Computed values

C (Fd-3m), Hf on C's site, charge -1, spin 1/2, about D2d symmetry, nucleus: Hf with 12 C at 1.92 to 2.60 Å, part of the defect and with the most spin
functional: r2SCAN on HSE06 geometries
integrated spin magnetization in the atom's Voronoi volume: 0.309 electrons